| compound | space group | method | bulk modulus K [GPa] |
|---|---|---|---|
| UCo₂P₂ | P4/nmm, tetragonal | r²SCAN | 179 |
| C12H10Li2N4O10 | P21/m | r²SCAN+rVV10 | 31 |
| MgPd₉Sn₂ | P4/mmm, tetragonal | r²SCAN | 158 |
| YAg₅Zn₂ | Immm, orthorhombic | r²SCAN | 87 |